Computed values

[DFT (r2SCAN)] Ba2MnTe3 (#62): enthalpy of formation = -1.62 eV/atom
[HSE06+D3] Ag2SnTeSe2 (#36): enthalpy of formation = -0.20 eV/atom
[DFT (r2SCAN)] LiMg2Ag2 (#63): enthalpy of formation = -0.18 eV/atom
[DFT (r2SCAN)] Ba3TiNb4O15 (#7): enthalpy of formation = -3.17 eV/atom
[DFT (r2SCAN)] BaNd2Mn2O7 (#139): enthalpy of formation = -2.97 eV/atom
[DFT (PBEsol)] Ti2GaN (#194): enthalpy of formation = -1.34 eV/atom
[DFT (r2SCAN)] TlMoO2(PO4) (Fddd): enthalpy of formation = -2.07 eV/atom
[r2SCAN+rVV10] Ag4TeSe5 (#87): enthalpy of formation = -0.09 eV/atom
[DFT (r2SCAN)] B1 magnesium selenide: enthalpy of formation = -1.46 eV/atom; vs lab value: formation enthalpy -272 kJ/mol (NaCl type (B1), 298 K)
[DFT (r2SCAN)] Ca12MgAg5 (#71): enthalpy of formation = -0.19 eV/atom
[DFT (r2SCAN)] Zn3Al2Te6 (#5): enthalpy of formation = -0.56 eV/atom
[r2SCAN+rVV10] CsZnBr3 (C2/m): enthalpy of formation = -1.48 eV/atom
[DFT (r2SCAN)] magnesium heptaboride (#74): enthalpy of formation = -0.16 eV/atom
[r2SCAN+rVV10] Ag2GeS3 (#36): enthalpy of formation = -0.28 eV/atom; vs lab value: formation enthalpy -198 kJ/mol (298 K, EMF)
[DFT (r2SCAN)] Tb4GaS3 (#221): enthalpy of formation = -1.95 eV/atom
[r2SCAN+rVV10] HgIn4Te3 (C2/m): enthalpy of formation = -0.23 eV/atom